DFT results

- near-interfacial S_Si defect with H incorporated in Si3N4-on-Si(001), 3.3 Å into the Si from interface 1: DFT-HSE06 (remark: one site in one model; includes a wider rearrangement of the stack; not checked against measurements) energy gained on trapping H from an interstitial site 8.5 Å deep in the Si with E_F at the bottom of the Si conduction band 2.30 eV